Simulation summary

At the DFT (r2SCAN) level, Ga2InLa2 (space group No. 55) shows a formation energy per atom of -0.73 eV/atom.
At the DFT (r2SCAN) level, LaPtAs2 (space group Pnma) shows a formation energy per atom of -1.00 eV/atom.